Computed values

MgPd2Y (space group No. 123), Ag_Mg center, substitution level 1/8; DFT (r2SCAN); DOS within ~0.4 eV of EF: 0.383 states/eV per atom
F6MgTi (space group No. 225), Ca_Mg center, substitution level 1/8; hybrid DFT (HSE06); calculated widest DOS gap near the Fermi level EF: 6.862 eV; calculated gap between the highest occupied and lowest unoccupied levels: 6.862 eV
inverse Heusler CoFe2Ge; hybrid DFT (HSE06) (remark: doubtful: the run may have ended in a false, metastable or unconverged electronic or spin state); ΔEf: -0.08 eV atom⁻¹
Au6Ag2In (space group C2/m); DFT-PBEsol; lowest q = 0 optical phonon frequency ν_opt (minus sign if imaginary): 45.84 cm⁻¹
CdSeTe7Zn7 (space group No. 6); r²SCANh; calculated widest DOS gap near the Fermi level EF: 1.792 eV; calculated gap between the highest occupied and lowest unoccupied levels: 1.792 eV
Zr2TiN2 (space group C2/m), (100) surface, 9.2 Å film; hybrid DFT (HSE06); DOS within ~0.2 eV of EF: 0.551 states/eV per atom
Al2C5Hf2Si2 (space group No. 160), Cd_Al center (3-fold site), substitution level 1/8; DFT (r2SCAN) (remark: doubtful); energy of substitution: 4.15 eV
Pt3TeS4Se, P substituting for S (site 1 of 2) in a sheet, 1 in 16; DFT (r2SCAN) (remark: doubtful); work function φ: 5.15 eV
Ag5AlCo2 (space group No. 99); PBEsol+DMFT; calculated band gap Eg: 0.00 eV
MgLa3AlS7 (space group P63), Sb substituting for S (site 3 of 3), 1 in 14; hybrid DFT (HSE06); calculated widest DOS gap near the Fermi level EF: 1.100 eV; calculated gap between the highest occupied and lowest unoccupied levels: 0.884 eV; net magnetic moment of the simulation cell (spin only): 1 μ_B; largest local spin magnetic moment μ_spin: 0.440 μ_B
CuRh3Ti2 (space group No. 164), (10-10) surface, 11.1 Å slab; DFT (r2SCAN); work function φ: 4.06 eV
InGa3N2As2 (space group R3m), (11-20) surface, 7.2 Å film; DFT-PBEsol; electron affinity: 4.44 eV